{"compound": "Mo3S4Se2", "space_group": "Cm", "system": "sheet, layer count 1", "method": "DFT (LDA)", "remark": "doubtful: it includes the strain energy of another functional's geometry", "formation energy [eV/atom]": -0.92}
{"compound": "InGa2AlAs4", "space_group": "Cm", "method": "DFT-PBE", "formation energy [eV/atom]": -0.34}
{"compound": "Ca3CdN2I2", "space_group": "Cmm2", "method": "PET-OMat-S (machine-learned potential)", "formation energy [eV/atom]": -0.84}
{"compound": "HfTiV4H8", "space_group": "I-4", "method": "DFT-PBE", "formation energy [eV/atom]": -0.29}
{"compound": "Al2AsP", "space_group": "P3m1", "method": "DFT (LDA)", "formation energy [eV/atom]": -0.52}
{"compound": "Al3InP2As2", "space_group": "Fmm2", "method": "DFT-PBE", "formation energy [eV/atom]": -0.47}
{"compound": "Zn2SiGeP4", "space_group": "I-4", "method": "PET-OMat-S (machine-learned potential)", "formation energy [eV/atom]": -0.28}
{"compound": "tetragonal HfO2", "method": "DFT-PBE", "formation energy [eV/atom]": -3.43, "expt.": "HfO2 (phase not stated): formation enthalpy -3.8469 eV/atom (298 K)"}